First-principles data

Crystal; Symmetry; System; Theory; Remark; Result
the reaction N2H4* → 2 NH2* on Rh(111) precovered with 1.9 (Cp) per nm²; -; 1.57 nm² cell; harmonic transition-state theory on RPBE//rev-vdW-DF2; any barrier to entering the layer is left out; log10 γ (reaction probability per gas-phase collision with the surface, no blocking by the layer, 300 °C) -5.9
hexagonal La2O3; P-3m1; Zr on La's site next to interstitial H, charge +2, C1 symmetry, local vibrational mode: the 3rd highest of 3 found about its light atoms, a bend or wag of H across its bond to O; HSE06 at r2SCAN's lattice; "the structure may be metastable in r2SCAN; further local modes may be missing"; harmonic wavenumber ν̃ 960 cm^-1